Calculated properties

When the reaction Ir(C2H4)2(acac)* → Ir(C2H4)(acac)* + C2H4* on Ir(211) precovered with 1.6 acac per nm² (1.82 nm² cell, acac: acetylacetonate) is calculated with RPBE//rev-vdW-DF2 (remark: the layer has a lower arrangement that the search missed; the barrier may be too high, as the path starts above the reactants' lowest state; the layer rearranges into a higher form than its reference, and a lower one may exist; the search may have missed a lower arrangement of the layer; DFT didn't follow the whole path), the E$_{a}$,app (from the gas-phase reactant) is 0.78 eV.
When a single Mn adatom on the bare wurtzite ZnO(10$\bar{1}$0) surface (unreacted with the surface) is calculated with rev-vdW-DF2 (remark: the same calculation in r2SCAN+rVV10 missed its lab check; the intact adatom is only metastable), the binding energy relative to the free atom (positive = bound) is 2.40 eV.
We ran B2GP-PLYP-D3(BJ)//ωB97X-D3(BJ) on the gas-phase ion-pair formation e⁻ + Hf(NMe2)3(SMe) → Hf(NMe2)3⁺ + SMe⁻ + e⁻ (remark: not checked against measurements) and found that its thermochemical reaction threshold ΔE(0 K) is 7.63 eV.
When the reaction N-H* + GeMe4 → N-GeMe3* + CH4 (first ligand exchange) on NH$_{2}$/NH-terminated β-Si$_{3}$N$_{4}$(0001) (6.0 and 6.0 nm⁻², respectively) (lateral cell size 1.50 nm²) is calculated with rev-vdW-DF2//r2SCAN+rVV10 (remark: not checked against measurements), the ΔE$_{ads}$ of the pre-reaction complex (negative when bound) is -0.38 eV, the reaction energy with reactants and products at infinite separation is -0.54 eV, the pre-desorption reaction energy E$_{rxn}$ (vs. separated reactants) is -0.67 eV and the energy required to desorb the gaseous product is 0.14 eV.
When the reaction CCOH* → CCO* + H* on Al/Cu-terminated η2-CuAl(001) (axes b < c < a) is calculated with rev-vdW-DF2 (remark: this method missed its lab check), the transition-state energy relative to the adsorbed reactant is 0.67 eV.
When the band of the O-H stretch of weakly hydrogen-bonded OH bonded to Si (the lower in wavenumber of 2 such; one mode per cell) at the reacting site before the step O-SiMe3* + MoO2Cl2 → O-MoO2Cl* + SiMe3Cl (earlier: SiMe3(NMe2) binds at O-H and loses NMe2 as HNMe2) on OH-terminated α-cristobalite SiO$_{2}$(101) with 4.9 single Si-OH groups per nm² (A$_{cell}$ = 1.6 nm²) is calculated with rev-vdW-DF2, the average length of the stretching bonds is 0.981 angstrom.
When AlH$_{2}$(N(CH$_{3}$)$_{2}$)(a) → AlH(N(CH$_{3}$)$_{2}$)(a) + H(a) on RuAl (110) with Al/Ru termination is calculated with harmonic transition-state theory on r2SCAN+rVV10//rev-vdW-DF2 (remark: the same calculation in rev-vdW-DF2 missed its lab check on barriers; the slab's lower magnetic state isn't used), the log₁₀ of the forward rate constant k$_{f}$ (s⁻¹) at 200 °C is 12.7, the log₁₀ of the forward rate constant k$_{f}$ (s⁻¹) at 300 °C is 12.8, the log₁₀ of the forward rate constant k$_{f}$ (s⁻¹) at 400 °C is 12.9 and the log10 of the reaction probability per gas-surface collision at 300 °C is 0.0.
When Fe on Ti's site at the top of the slip by 1/3[-12-10] on (10-10) in Ti (P63/mmc) is calculated with r2SCAN (remark: not checked against measurements; this method probably overstates the magnetism), the segregation energy at the site closest to the fault plane (negative = bound) is -0.029 eV and the E$_{seg}$ at the most stable site near the fault, negative for binding is -0.287 eV.
When tetragonal (P42/nmc) ZrO2 with Y on 3.12% of the cation sites and H on 1.56% of the anion sites (stress-free, one quasi-random Zr31YO63H cell) is calculated with r2SCAN+rVV10 (remark: this method missed its lab check), the one third of the trace of the static dielectric tensor at fixed strain is 47.6, the minimum principal value of the static relative permittivity tensor at fixed strain is 18.5, the intermediate principal component of the static permittivity tensor (clamped) is 62.0 and the maximum principal value of the clamped static dielectric tensor (constant strain) is 62.1.
We ran optB88-vdW//rev-vdW-DF2 on the surface dissociation step Hf(NH$_{3}$)F* + * → Hf(NH$_{3}$)* + F* on Hf/N-terminated HfN(100) (remark: the same calculation in rev-vdW-DF2 missed its lab check) and found that its transition-state energy relative to the adsorbed reactant is 1.02 eV.
When Ni_4 cluster on the hydroxylated ($\bar{1}$11) surface of monoclinic HfO$_{2}$ with 2.3 nm⁻² terminal OH and 2.3 nm⁻² bridging OH (most stable structure located, not reacted with the substrate) is calculated with r2SCAN+rVV10 (remark: this method missed its lab check; rests on an intact structure that is metastable against reacting with the surface), the energy to remove one atom from the cluster as an isolated adatom is 0.73 eV.
When interstitial H in amorphous In-Ga-Zn oxide (In:Ga:Zn = 2:3:1) (mean over sites) is calculated with r2SCAN + transition-state theory (remark: a learned potential made the glass; not checked against measurements; in r2SCAN it would probably ionise first at some sites), the log10(rate/s⁻¹) at T = 100 °C, metal-bound H hopping to another metal by the lowest-barrier path, charge -1 is 1.3.
When gaseous ReO2(NMe2) (name: (dimethylamido)dioxorhenium) is calculated with binary-encounter-Bethe (BEB) theory on G0W0 levels//ωB97X-D3(BJ) (remark: not checked against measurements), the ⟨σ$_{ion}$ v⟩ for Maxwellian electrons at kT_e = 2 eV is 4.9e-16 m³/s, the ⟨σ$_{ion}$ v⟩ for Maxwellian electrons at kT_e = 3 eV is 3.5e-15 m³/s, the ⟨σ$_{ion}$ v⟩ for Maxwellian electrons at kT_e = 5 eV is 2.1e-14 m³/s and the ⟨σ$_{ion}$ v⟩ for Maxwellian electrons at kT_e = 10 eV is 1.1e-13 m³/s.
We ran r2SCAN on a Zn atom (bonded to 4 O; 3.57 Å from the defect) at an O vacancy holding two H (charge +2; as one H on metal and a hydroxyl; the missing O was bonded to 3 In; nearest metals In at 1.9 Å, In at 2.2 Å, In at 2.7 Å, In at 3.1 Å and In at 3.3 Å) in a-InZnO (In:Zn = 5:1) (remark: such values missed their lab check; a learned potential made the glass) and found that its ⁶⁷Zn quadrupole coupling constant (C_Q) is 21.1 MHz and its quadrupolar asymmetry parameter η$_{Q}$ is 0.20.
When Ge diffusion along the Σ5 (210)[001] symmetric tilt grain boundary in fcc Rh is calculated with r2SCAN (remark: this method missed its lab check; may depend on the cell's width), the activation energy for diffusion along [1$\bar{2}$0] (including any defect formation energy) is 2.30 eV, the change in diffusion activation energy from bulk to boundary (direction of lowest activation energy) is -1.41 eV and the Q$_{gb}$ − Q$_{v}$ + E$_{seg}$ (minimum over directions, E$_{seg}$ < 0 for segregation) is -2.24 eV.
We ran r2SCAN on Be$_\text{Al}$ in titanium trialuminide (I4/mmm) (most stable of the symmetry-inequivalent sites, chemical-potential limits from the pure elements or the onset of spontaneous vacancies, other compounds neglected) (remark: not checked against measurements) and found that its dissolution energy of Be from bulk Be (Ti-rich) is 0.42 eV and its dissolution energy of Be from bulk Be (Al-rich) is 1.00 eV.